Computed values

PBE gives Li2NbBiO6 (R-3) (1 + 1 superlattice) a mean atomic volume of 11.6 Å³ per atom.